Relaxed structures from a DFT study of S on Ge's site at the 30° Shockley partial in Ge (Fd-3m)

They can include metastable forms and reference structures, such as a clean host or a free molecule. Learned potentials proposed many of the starting structures, and made any amorphous part.

The defect in the dipole's cell (Ge575S), relaxed in r2SCAN:
576
Lattice="21.4749 -19.7064 0.976 20.3655 19.7064 -0.8394 0 0 16.0607" pbc="T T T"
Ge 12.509 9.42 -0.343
Ge 28.777 10.257 -0.28
Ge 17.218 6.139 -0.164
Ge 26.494 6.962 -0.188
Ge 19.517 9.409 -0.153
Ge 26.474 9.41 -0.2
Ge 14.847 10.237 -0.215
Ge 14.875 12.706 -0.191
Ge 21.942 2.856 -0.054
Ge 17.278 3.681 -0.092
Ge 24.244 3.683 -0.078
Ge 24.188 6.144 -0.139
Ge 19.54 6.952 -0.138
Ge 21.827 10.247 -0.15
Ge 21.859 12.703 -0.123
Ge 17.213 13.521 -0.128
Ge 24.173 13.522 -0.147
Ge 24.208 15.978 -0.076
Ge 17.279 15.981 -0.041
Ge 19.619 16.805 -0.017
Ge 19.745 -0.419 0.087
Ge 15.2 0.403 0.075
Ge 22.044 0.401 0.063
Ge 12.935 -0.43 0.157
Ge 12.972 -2.9 0.289
Ge 26.89 -2.865 0.262
Ge 29.328 -6.949 0.422
Ge 10.752 -6.3 0.46
Ge 31.662 -6.089 0.526
Ge 10.743 -3.894 0.46
Ge 31.669 -3.593 0.46
Ge 8.415 -7.02 0.583
Ge 6.146 -2.892 0.703
Ge 34.038 -2.833 0.883
Ge 6.204 -0.407 0.878
Ge 3.947 0.428 0.976
Ge 41.296 -0.426 1.11
Ge 39.011 0.417 1.173
Ge 4.231 2.886 1.2
Ge 34.264 -0.385 1.348
Ge 6.6 3.687 1.277
Ge 6.646 6.154 1.366
Ge 34.563 3.769 1.495
Ge 34.585 6.207 1.539
Ge 8.996 6.94 1.579
Ge 11.346 10.269 1.638
Ge 32.258 2.999 1.716
Ge 13.707 6.134 1.746
Ge 29.961 7.011 1.67
Ge 29.95 9.449 1.693
Ge 9.602 -0.651 1.794
Ge 11.434 2.808 1.752
Ge 13.753 3.668 1.833
Ge 27.671 6.151 1.802
Ge 16.037 6.956 1.827
Ge 16.023 9.417 1.809
Ge 23.054 9.378 1.784
Ge 18.353 10.246 1.843
Ge 25.338 10.244 1.832
Ge 25.323 12.69 1.837
Ge 18.456 2.857 1.939
Ge 25.421 2.861 1.924
Ge 20.769 3.67 1.943
Ge 27.713 3.697 1.858
Ge 20.703 6.126 1.877
Ge 23.018 6.933 1.884
Ge 18.359 12.705 1.891
Ge 20.688 13.51 1.885
Ge 30.091 -0.394 2.013
Ge 25.553 0.406 2.016
Ge 20.759 15.975 1.989
Ge 23.078 16.808 1.959
Ge 16.286 -0.422 2.136
Ge 23.254 -0.42 2.059
Ge 11.751 0.384 2.139
Ge 18.585 0.404 2.093
Ge 18.764 -16.817 2.193
Ge 21.087 -15.987 2.171
Ge 21.138 -13.528 2.247
Ge 21.069 -3.692 2.208
Ge 16.422 -2.877 2.226
Ge 23.381 -2.874 2.211
Ge 16.526 -12.687 2.306
Ge 23.464 -12.709 2.262
Ge 16.526 -10.237 2.332
Ge 23.481 -10.248 2.293
Ge 18.837 -9.42 2.291
Ge 25.809 -9.434 2.34
Ge 18.814 -6.965 2.279
Ge 25.799 -6.969 2.32
Ge 14.175 -6.165 2.348
Ge 21.127 -6.148 2.267
Ge 14.129 -3.712 2.294
Ge 28.084 -3.68 2.315
Ge 28.127 -6.146 2.402
Ge 9.586 -3.007 2.434
Ge 30.404 -2.821 2.394
Ge 32.24 0.643 2.355
Ge 30.492 -10.281 2.507
Ge 11.9 -9.459 2.456
Ge 11.884 -7.021 2.48
Ge 32.841 -6.951 2.569
Ge 7.267 -6.211 2.611
Ge 7.282 -3.773 2.656
Ge 35.188 -6.162 2.782
Ge 7.58 0.379 2.8
Ge 35.238 -3.696 2.871
Ge 37.605 -2.893 2.951
Ge 2.831 -0.425 2.978
Ge 0.546 0.416 3.039
Ge 37.894 -0.436 3.173
Ge 35.637 0.401 3.272
Ge 7.801 2.826 3.266
Ge 35.698 2.886 3.448
Ge 10.175 6.079 3.623
Ge 33.431 7.012 3.567
Ge 10.173 3.583 3.687
Ge 31.1 3.885 3.691
Ge 31.095 6.291 3.691
Ge 12.509 6.938 3.726
Ge 12.514 9.422 3.677
Ge 28.801 10.239 3.734
Ge 26.514 6.961 3.822
Ge 26.495 9.411 3.818
Ge 14.851 10.242 3.803
Ge 14.866 12.714 3.831
Ge 14.947 2.85 3.883
Ge 28.872 2.888 3.863
Ge 17.271 3.672 3.928
Ge 24.255 3.672 3.932
Ge 17.208 6.136 3.852
Ge 24.212 6.128 3.877
Ge 19.543 6.932 3.885
Ge 19.444 9.381 3.866
S 21.862 10.239 3.869
Ge 21.87 12.775 3.897
Ge 17.203 13.526 3.902
Ge 24.206 13.519 3.872
Ge 24.229 15.984 3.936
Ge 28.905 0.418 3.994
Ge 21.951 2.857 3.96
Ge 17.264 15.986 3.985
Ge 19.604 16.807 4.004
Ge 19.794 -0.417 4.089
Ge 26.64 -0.416 4.077
Ge 15.073 0.398 4.125
Ge 22.093 0.402 4.065
Ge 22.219 -16.818 4.171
Ge 17.634 -15.981 4.225
Ge 24.558 -15.989 4.192
Ge 17.595 -3.696 4.233
Ge 24.56 -3.697 4.243
Ge 19.897 -2.872 4.204
Ge 12.767 -0.46 4.236
Ge 17.671 -13.523 4.293
Ge 24.618 -13.527 4.273
Ge 19.986 -12.702 4.264
Ge 26.958 -12.716 4.339
Ge 19.993 -10.244 4.295
Ge 15.369 -9.422 4.35
Ge 22.313 -9.428 4.298
Ge 15.347 -6.973 4.343
Ge 22.293 -6.969 4.284
Ge 24.615 -6.155 4.312
Ge 17.652 -6.15 4.288
Ge 12.973 -2.906 4.312
Ge 26.875 -2.865 4.283
Ge 13.071 -10.264 4.432
Ge 26.985 -10.246 4.362
Ge 29.333 -6.949 4.437
Ge 29.324 -9.432 4.485
Ge 10.704 -6.172 4.486
Ge 31.672 -6.094 4.537
Ge 10.685 -3.71 4.493
Ge 31.685 -3.6 4.47
Ge 8.412 -7.021 4.601
Ge 6.193 -2.918 4.709
Ge 6.405 -0.452 4.823
Ge 34.074 -2.856 4.879
Ge 4.101 0.407 4.941
Ge 32.312 0.637 4.922
Ge 41.228 -0.425 5.173
Ge 38.941 0.413 5.247
Ge 4.254 2.877 5.203
Ge 34.45 -0.423 5.254
Ge 6.615 3.678 5.272
Ge 6.656 6.149 5.37
Ge 34.586 3.777 5.477
Ge 34.592 6.214 5.549
Ge 32.292 2.989 5.598
Ge 9.002 6.939 5.589
Ge 29.957 7.017 5.739
Ge 29.949 9.453 5.74
Ge 11.344 10.271 5.656
Ge 11.405 2.791 5.784
Ge 13.699 6.122 5.767
Ge 27.667 6.154 5.829
Ge 16.032 6.947 5.846
Ge 16.026 9.412 5.817
Ge 25.336 10.24 5.827
Ge 30.266 -0.368 5.921
Ge 13.738 3.649 5.853
Ge 27.706 3.701 5.868
Ge 20.707 6.128 5.906
Ge 23.019 6.938 5.869
Ge 23.047 9.389 5.929
Ge 18.352 10.242 5.893
Ge 18.369 12.701 5.901
Ge 25.318 12.686 5.878
Ge 20.697 13.512 5.934
Ge 18.463 2.857 5.953
Ge 25.416 2.864 5.951
Ge 20.774 3.671 5.957
Ge 20.766 15.977 5.982
Ge 23.089 16.809 5.966
Ge 16.325 -0.423 6.101
Ge 23.225 -0.421 6.109
Ge 18.615 0.404 6.075
Ge 25.514 0.409 6.082
Ge 18.753 -16.818 6.217
Ge 21.077 -15.985 6.193
Ge 21.064 -3.693 6.226
Ge 16.428 -2.879 6.233
Ge 23.375 -2.875 6.229
Ge 21.132 -13.525 6.265
Ge 16.532 -12.683 6.315
Ge 23.459 -12.703 6.281
Ge 16.527 -10.235 6.347
Ge 23.48 -10.241 6.31
Ge 18.838 -9.419 6.308
Ge 18.812 -6.965 6.299
Ge 25.806 -6.961 6.335
Ge 21.124 -6.149 6.286
Ge 14.136 -3.715 6.316
Ge 28.102 -3.662 6.326
Ge 11.578 0.357 6.26
Ge 11.901 -9.463 6.444
Ge 25.812 -9.427 6.358
Ge 11.889 -7.027 6.444
Ge 14.181 -6.168 6.356
Ge 28.138 -6.134 6.413
Ge 30.435 -2.803 6.396
Ge 30.492 -10.281 6.521
Ge 32.834 -6.948 6.591
Ge 7.259 -6.217 6.635
Ge 9.553 -2.996 6.584
Ge 7.259 -3.781 6.706
Ge 35.179 -6.156 6.81
Ge 35.222 -3.686 6.908
Ge 2.899 -0.423 6.934
Ge 7.394 0.418 6.927
Ge 37.582 -2.884 6.98
Ge 0.614 0.418 7.009
Ge 37.741 -0.416 7.241
Ge 9.53 -0.644 7.26
Ge 7.764 2.85 7.301
Ge 35.439 0.449 7.357
Ge 35.655 2.915 7.473
Ge 10.164 6.083 7.643
Ge 33.434 7.013 7.581
Ge 10.153 3.59 7.708
Ge 31.157 3.699 7.689
Ge 31.142 6.162 7.697
Ge 12.503 6.938 7.743
Ge 12.51 9.421 7.691
Ge 28.776 10.257 7.749
Ge 26.495 6.961 7.838
Ge 26.474 9.408 7.837
Ge 14.852 10.235 7.816
Ge 14.876 12.706 7.841
Ge 29.073 0.445 7.946
Ge 14.964 2.851 7.897
Ge 28.87 2.892 7.872
Ge 17.279 3.681 7.94
Ge 24.244 3.684 7.948
Ge 17.219 6.139 7.87
Ge 24.19 6.144 7.893
Ge 19.54 6.953 7.905
Ge 19.519 9.41 7.893
Ge 21.829 10.248 7.891
Ge 21.86 12.704 7.928
Ge 17.214 13.521 7.914
Ge 24.174 13.522 7.897
Ge 21.943 2.856 7.98
Ge 17.278 15.981 7.989
Ge 24.209 15.978 7.96
Ge 19.62 16.808 8.01
Ge 19.746 -0.421 8.118
Ge 26.766 -0.412 8.058
Ge 15.201 0.403 8.105
Ge 22.044 0.401 8.094
Ge 22.234 -16.816 8.177
Ge 17.613 -15.984 8.246
Ge 24.572 -15.99 8.196
Ge 19.889 -2.874 8.222
Ge 12.936 -0.43 8.188
Ge 17.661 -13.524 8.311
Ge 24.625 -13.528 8.28
Ge 19.979 -12.704 8.282
Ge 26.965 -12.723 8.349
Ge 19.994 -10.245 8.31
Ge 22.313 -9.426 8.314
Ge 22.298 -6.966 8.299
Ge 17.641 -6.15 8.306
Ge 24.621 -6.15 8.325
Ge 17.587 -3.695 8.25
Ge 24.566 -3.689 8.254
Ge 12.973 -2.901 8.32
Ge 26.887 -2.863 8.294
Ge 26.987 -10.251 8.375
Ge 13.052 -10.247 8.449
Ge 15.363 -9.429 8.367
Ge 15.336 -6.979 8.361
Ge 29.324 -9.433 8.501
Ge 29.327 -6.948 8.454
Ge 10.752 -6.3 8.492
Ge 10.744 -3.894 8.491
Ge 31.666 -3.592 8.494
Ge 8.416 -7.02 8.617
Ge 31.662 -6.088 8.557
Ge 6.146 -2.891 8.735
Ge 34.037 -2.833 8.915
Ge 6.204 -0.405 8.908
Ge 3.946 0.427 9.008
Ge 41.295 -0.423 9.141
Ge 39.009 0.418 9.203
Ge 4.23 2.887 9.23
Ge 6.6 3.688 9.308
Ge 34.263 -0.384 9.38
Ge 6.646 6.155 9.397
Ge 34.563 3.769 9.526
Ge 34.585 6.207 9.57
Ge 8.995 6.941 9.61
Ge 32.258 3 9.747
Ge 29.958 7.012 9.701
Ge 29.945 9.45 9.726
Ge 11.344 10.27 9.671
Ge 9.601 -0.651 9.826
Ge 11.434 2.809 9.785
Ge 13.708 6.135 9.778
Ge 27.668 6.154 9.835
Ge 16.025 9.421 9.84
Ge 13.754 3.669 9.864
Ge 27.711 3.7 9.889
Ge 20.712 6.132 9.918
Ge 16.037 6.957 9.861
Ge 23.024 6.954 9.9
Ge 23.008 9.406 9.884
Ge 18.352 10.24 9.895
Ge 25.315 10.23 9.85
Ge 18.372 12.701 9.922
Ge 25.32 12.679 9.88
Ge 20.696 13.524 9.941
Ge 30.09 -0.393 10.044
Ge 25.553 0.409 10.046
Ge 18.458 2.858 9.971
Ge 25.419 2.865 9.954
Ge 20.769 3.675 9.975
Ge 20.752 15.982 10.012
Ge 23.075 16.81 9.992
Ge 23.254 -0.42 10.09
Ge 18.587 0.404 10.123
Ge 18.763 -16.817 10.222
Ge 21.085 -15.986 10.201
Ge 21.069 -3.692 10.238
Ge 23.381 -2.874 10.241
Ge 16.287 -0.422 10.166
Ge 11.751 0.384 10.168
Ge 21.137 -13.528 10.276
Ge 16.526 -12.687 10.337
Ge 23.463 -12.709 10.292
Ge 23.479 -10.248 10.323
Ge 18.838 -9.42 10.321
Ge 18.814 -6.966 10.309
Ge 21.127 -6.148 10.298
Ge 14.131 -3.712 10.325
Ge 28.082 -3.679 10.345
Ge 16.423 -2.877 10.256
Ge 16.526 -10.238 10.362
Ge 25.807 -9.433 10.37
Ge 25.798 -6.969 10.351
Ge 14.175 -6.165 10.379
Ge 28.125 -6.145 10.433
Ge 30.4 -2.819 10.427
Ge 32.24 0.643 10.386
Ge 30.491 -10.279 10.539
Ge 11.898 -9.459 10.488
Ge 11.885 -7.021 10.512
Ge 9.585 -3.008 10.466
Ge 32.841 -6.95 10.601
Ge 7.26 -6.214 10.644
Ge 7.28 -3.776 10.688
Ge 35.189 -6.162 10.814
Ge 7.578 0.377 10.832
Ge 35.237 -3.695 10.904
Ge 37.605 -2.894 10.983
Ge 2.83 -0.424 11.009
Ge 0.546 0.419 11.07
Ge 37.894 -0.436 11.204
Ge 35.637 0.401 11.303
Ge 7.799 2.825 11.297
Ge 35.698 2.886 11.478
Ge 33.43 7.012 11.597
Ge 10.169 3.583 11.718
Ge 31.099 3.886 11.722
Ge 10.172 6.079 11.654
Ge 31.093 6.292 11.721
Ge 12.511 9.423 11.709
Ge 12.507 6.938 11.757
Ge 26.479 9.418 11.847
Ge 14.848 10.242 11.835
Ge 28.79 10.238 11.765
Ge 14.948 2.852 11.916
Ge 28.871 2.89 11.893
Ge 17.214 6.136 11.885
Ge 24.201 6.138 11.905
Ge 19.536 6.954 11.914
Ge 26.505 6.968 11.852
Ge 19.523 9.413 11.898
Ge 21.841 10.237 11.898
Ge 14.87 12.714 11.862
Ge 21.862 12.696 11.928
Ge 17.209 13.522 11.932
Ge 24.179 13.518 11.902
Ge 28.904 0.419 12.025
Ge 21.952 2.858 11.991
Ge 17.271 3.676 11.956
Ge 24.253 3.682 11.96
Ge 17.267 15.983 12.016
Ge 24.228 15.977 11.966
Ge 19.604 16.812 12.036
Ge 19.796 -0.417 12.119
Ge 26.639 -0.415 12.107
Ge 22.094 0.404 12.095
Ge 22.218 -16.816 12.2
Ge 24.556 -15.987 12.222
Ge 19.898 -2.872 12.235
Ge 15.074 0.4 12.154
Ge 17.634 -15.98 12.255
Ge 17.671 -13.523 12.323
Ge 24.618 -13.526 12.303
Ge 19.986 -12.702 12.295
Ge 19.994 -10.244 12.325
Ge 22.313 -9.428 12.328
Ge 22.293 -6.97 12.315
Ge 17.653 -6.15 12.318
Ge 24.614 -6.155 12.342
Ge 17.596 -3.697 12.263
Ge 24.56 -3.697 12.272
Ge 12.974 -2.903 12.342
Ge 26.874 -2.864 12.314
Ge 12.767 -0.456 12.266
Ge 26.956 -12.715 12.37
Ge 26.982 -10.245 12.391
Ge 15.37 -9.422 12.38
Ge 15.348 -6.973 12.373
Ge 13.071 -10.264 12.462
Ge 29.319 -9.431 12.516
Ge 29.332 -6.948 12.466
Ge 10.703 -6.171 12.516
Ge 10.685 -3.709 12.523
Ge 31.686 -3.6 12.498
Ge 8.411 -7.021 12.632
Ge 31.671 -6.093 12.568
Ge 6.187 -2.923 12.739
Ge 34.072 -2.855 12.912
Ge 6.4 -0.457 12.854
Ge 4.098 0.408 12.971
Ge 32.312 0.637 12.953
Ge 41.227 -0.423 13.203
Ge 4.252 2.877 13.232
Ge 34.45 -0.422 13.285
Ge 38.941 0.415 13.277
Ge 6.612 3.679 13.303
Ge 6.655 6.149 13.4
Ge 34.587 3.777 13.508
Ge 32.293 2.989 13.627
Ge 34.593 6.213 13.578
Ge 8.999 6.939 13.619
Ge 11.339 10.273 13.685
Ge 11.401 2.791 13.815
Ge 13.696 6.122 13.797
Ge 29.954 7.018 13.769
Ge 29.945 9.454 13.768
Ge 30.265 -0.368 13.949
Ge 13.734 3.65 13.885
Ge 27.704 3.704 13.898
Ge 20.714 6.133 13.924
Ge 27.661 6.157 13.856
Ge 16.028 6.95 13.874
Ge 23.024 6.953 13.912
Ge 16.022 9.415 13.851
Ge 23.005 9.405 13.906
Ge 18.351 10.233 13.898
Ge 25.313 10.226 13.868
Ge 18.377 12.694 13.929
Ge 25.312 12.675 13.895
Ge 20.702 13.521 13.939
Ge 18.463 2.86 13.982
Ge 25.413 2.868 13.979
Ge 20.773 3.677 13.985
Ge 20.762 15.979 14.018
Ge 23.086 16.811 13.994
Ge 16.325 -0.423 14.131
Ge 23.225 -0.42 14.139
Ge 18.615 0.406 14.104
Ge 25.514 0.412 14.111
Ge 18.752 -16.817 14.247
Ge 21.077 -15.984 14.224
Ge 21.133 -13.525 14.296
Ge 16.532 -12.683 14.346
Ge 23.459 -12.703 14.311
Ge 23.481 -10.242 14.34
Ge 18.839 -9.419 14.339
Ge 18.812 -6.965 14.329
Ge 21.125 -6.149 14.316
Ge 14.137 -3.714 14.345
Ge 21.066 -3.693 14.256
Ge 16.428 -2.878 14.262
Ge 23.376 -2.875 14.259
Ge 11.576 0.358 14.291
Ge 16.529 -10.235 14.377
Ge 25.812 -9.427 14.388
Ge 25.806 -6.961 14.365
Ge 14.181 -6.168 14.386
Ge 28.138 -6.134 14.444
Ge 28.104 -3.663 14.354
Ge 30.435 -2.802 14.425
Ge 30.489 -10.281 14.549
Ge 11.899 -9.463 14.473
Ge 11.889 -7.027 14.474
Ge 32.834 -6.948 14.62
Ge 9.551 -2.998 14.614
Ge 7.251 -6.221 14.663
Ge 7.256 -3.785 14.735
Ge 35.179 -6.156 14.838
Ge 35.224 -3.686 14.937
Ge 37.584 -2.884 15.01
Ge 2.899 -0.422 14.964
Ge 0.613 0.419 15.038
Ge 7.391 0.414 14.956
Ge 9.529 -0.646 15.289
Ge 37.743 -0.416 15.271
Ge 7.761 2.847 15.329
Ge 35.441 0.45 15.388
Ge 35.656 2.915 15.504
Ge 33.434 7.012 15.61
Ge 10.149 3.59 15.74
Ge 31.157 3.699 15.718
Ge 10.163 6.083 15.672
Ge 31.141 6.162 15.726
Ge 12.501 6.938 15.772
Ge 14.962 2.851 15.927
Ge 28.869 2.891 15.9
Ge 29.074 0.444 15.975
Ge 26.766 -0.412 16.087
Ge 22.234 -16.817 16.207
Ge 24.571 -15.99 16.227
Ge 17.614 -15.984 16.276
Ge 17.662 -13.524 16.342
Ge 24.625 -13.529 16.311
Ge 19.98 -12.704 16.313
Ge 19.995 -10.245 16.341
Ge 22.314 -9.426 16.345
Ge 22.299 -6.967 16.329
Ge 17.641 -6.15 16.336
Ge 17.587 -3.694 16.28
Ge 24.568 -3.69 16.285
Ge 19.889 -2.874 16.252
Ge 26.965 -12.723 16.379
Ge 26.987 -10.251 16.406
Ge 15.363 -9.429 16.396
Ge 15.336 -6.978 16.391
Ge 24.622 -6.15 16.356
Ge 13.052 -10.247 16.477
Ge 29.324 -9.434 16.53
